First-principles data

[r2SCAN+U] Mg2TiTa2O8 in C2/c, monoclinic: largest spin magnetic moment in an atom-centered sphere = 1.30 μ_B
[r2SCAN] Sc2CoAg in P4/mmm, tetragonal: largest spin magnetic moment in an atom-centered sphere = 1.39 μ_B
[r2SCAN+rVV10] 2Ha-TaSe2: largest spin magnetic moment in an atom-centered sphere = 0.40 μ_B
[r2SCAN+U+rVV10] VF3·3H2O in R3m, rhombohedral: largest spin magnetic moment in an atom-centered sphere = 1.53 μ_B
[r2SCAN+U] Cs2NpBr6 in Fm-3m, cubic: largest spin magnetic moment in an atom-centered sphere = 2.98 μ_B
[r2SCAN+rVV10] C5H9GdN2O8 in C222_1, orthorhombic: largest spin magnetic moment in an atom-centered sphere = 6.87 μ_B, mean spin splitting ⟨ΔE_s⟩ of the filled bands (topmost 1 eV) = 0.006 eV, splitting between spin-up and spin-down bands averaged over the bottom 1 eV of empty states = 0.006 eV, energy difference E_non-AM − E_AM between the most stable non-altermagnetic and altermagnetic orders = 0.0 meV per magnetic atom
[r2SCAN] V2MnGa in Immm, orthorhombic: largest spin magnetic moment in an atom-centered sphere = 3.04 μ_B
[r2SCAN] MnRhPdCu in Pma2: largest spin magnetic moment in an atom-centered sphere = 3.90 μ_B